Computed values

compound; system; theory; remark; Fermi level position above the Si₀.₅Ge₀.₅ VBM where the stable charge state changes between 0 and -1 [eV]
H interstitial near the interface of SiO₂ and Si₀.₅Ge₀.₅(001) strained to Si; 1.1 Å inside a-SiO₂ from interface 2, Si coordination number 2 (q = +1) and 1 (q = -1); r²SCAN; "one site in one model; its rebonding leaves an atom further out short of a bond; its depth differs with its charge; the same calculation in HSE06 missed its lab check"; 0.13